| crystal | space group | case | theory | remark | result |
|---|---|---|---|---|---|
| (110) tetragonal NbAl<sub>3</sub> surface | I4/mmm | D022 slab, 16.3 Å, relaxed 1×1 in-plane cell, cleavage plane between layers 1.35 Å apart, one Al-only face and one Nb/Al face, Al at depth 1.30 Å below the outermost atom of the Nb/Al face | DFT-r2SCAN | r2SCAN probably overstates the clean faces' magnetism | z − z<sub>bulk</sub> (z along the outward surface normal) 0.10 angstrom; displacement parallel to the surface from the ideal bulk site 0.00 angstrom; partial charge from Bader analysis 0.35 e; d<sub>min</sub>(Al-Al) 2.71 angstrom |
| unpassivated (010) face of β-Ga<sub>2</sub>O<sub>3</sub> | - | ordered monolayer of the thiol C18H38S (R-SH → RS* + H*, R = octadecyl, H* on a surface anion), Γ = 1.46 molecules nm⁻², 1/cell | rev-vdW-DF2 | this kind of calculation missed its lab check; includes a rearrangement of the surface | coating thickness t (highest atom of the surface before coating to highest atom of the monolayer, H ignored) 7.5 angstrom |
| SiH2(NHtBu)2 adsorbed on bare MgO(100) | - | adsorbed without dissociation, 0.71/nm² | r2SCAN+rVV10 | - | shortest adsorbate–surface N–Mg distance 2.39 angstrom; shortest adsorbate–surface Si–O distance 1.72 angstrom; largest change in Si–H bond distance upon adsorption 0.086 angstrom; largest change in Si–N bond distance upon adsorption 0.078 angstrom; largest change in C–N bond distance upon adsorption 0.022 angstrom |
| porous organosilicate glass (SiCOH) with a CH3:Si ratio of 2:3 (Si<sub>27</sub>C<sub>18</sub>O<sub>45</sub>H<sub>54</sub> model) | - | reaction Si-O + CH3OH → Si-OCH3 + H-O of one molecule with one Si-O bond, one bond chosen as representative, 1.62 Å long, coordination 3 O + 1 C at the attacked Si and 2 Si at the leaving O, angle at that O 139° | PBE0-D3(BJ) on r2SCAN+rVV10 geometries | the same calculation in r2SCAN+rVV10 missed its lab check on reaction energies; the glass is a bond-switching model | product-state energy with the free molecule plus empty glass as the zero of energy (negative = more stable) 0.14 eV |
| a-GaZnO (Ga:Zn = 2:1) | - | Ga atom (bonded to 4 O; 3.18 Å from the defect) at interstitial H (charge -1; as a hydroxyl; nearest metals Ga at 2.4 Å, Zn at 2.5 Å, Zn at 2.7 Å, Ga at 3.2 Å and Ga at 3.2 Å) | LAK on r2SCAN geometries | such values missed their lab check; a learned potential made the glass; metals trap two of the electrons | C_Q (e²qQ/h) of ⁷¹Ga -15.4 MHz |
| bilayer of MoSiGeN4 (N-Si-N-Mo-N-Ge-N from the bottom) on MoSi2N4 sliding from AbBcBbA BaAcAaB to AbBcBbA CbBaBbC stacking | - | stacking sequence read from the bottom up, capital letters denote anions, lattice-matched by strain | rev-vdW-DF2 | not checked against measurements | unit-cell parameter 2.928 angstrom; change in the electrostatic potential jump, upper minus lower vacuum -0.2 mV; reversible 2D polarisation P<sub>⊥</sub> (half the absolute change in perpendicular dipole moment per unit area) 0.001 pC/m; peak interlayer shear stress (out of AbBcBbA BaAcAaB stacking) 1182 MPa |
| diffusion of the interstitial H along the Σ5 (310)[001] symmetric tilt grain boundary in fluorite NiSi2 | - | - | RPBE | not checked against measurements | segregation energy referenced to the identical defect in bulk NiSi<sub>2</sub> (negative values favor segregation) -1.08 eV |
| the reaction COOH* → COH* + O* on Rh(100) | - | - | harmonic transition-state theory on r2SCAN+rVV10//rev-vdW-DF2 | the same calculation in rev-vdW-DF2 missed its lab check on barriers | 200 °C forward rate constant, log10(k/s⁻¹) 1.8; 300 °C forward rate constant, log10(k/s⁻¹) 3.8; 400 °C forward rate constant, log10(k/s⁻¹) 5.3; log10 of the reverse rate constant in s⁻¹ at 300 °C, per site at unit coverages 2.0 |